Calculations on LiIn₃As₂Te₂ (P-4m2) with HSE12 yield a computed lowest direct band-gap energy E_dir of 1.396 eV.